Q: What does PBEsol give for Ag2LaZn3 (P6/mmm) (remark: without LO-TO splitting)?
A: The top zone-centre optical mode is 202 1/cm.